Calculated properties

We ran r2SCAN+rVV10 on Pb2SbI (R-3m, rhombohedral) and found that its volume is 35.6 A^3/atom. When monoclinic tungsten dioxide is calculated with r2SCAN+U, the density ρ is 10.46 g cm⁻³. When WO2 (P21/c) is measured, the density is 10.82 g/cm³ (δ, theoretical (X-ray) density). When Ta4Os (R-3m, rhombohedral) is calculated with DFT (r2SCAN), the heat of formation is -0.28 eV atom⁻¹. When AlTi7F24 (P-1, triclinic) is calculated with r2SCAN+U, the heat of formation is -3.70 eV atom⁻¹. We ran DFT (r2SCAN) on a (1 1 3)-oriented surface of Ag8Al3 (C2/m, monoclinic) and found that its E_surf is 0.93 J/m^2. We ran a learned potential on Cu2ZnSnTe2Se2 (C2, monoclinic) (pair: Cu Zn) and found that its energy cost of the most favorable two-atom site exchange from a machine learning interatomic potential, in cells relaxed by that potential and not by DFT is 0.22 eV and its MLIP energy of the most stable alternative ordering relative to the crystal (smallest cells, or any cell if clearly below the crystal, relaxed with the MLIP but not DFT) is -3 meV per atom. When a (1 0 3)-oriented surface of NaBa7W8O32 (I-4, tetragonal) is calculated with DFT (r2SCAN), the E_surf is 0.47 J/m^2. When a (3 3 1)-oriented surface of Sc2OsIr (Fm-3m, cubic) is calculated with DFT-PBEsol, the work function φ is 4.10 eV.